Simulation summary

Q: What does LC-ωPBE give for CaMgCu4Si2Se6Te2 (Cm, No. 8) (remark: doubtful: it includes the strain energy of another functional's geometry)?
A: The ΔE_mix vs. Cm MgCu2SiSe3Te and Cm CaCu2SiSe3Te is 16.71 meV atom⁻¹.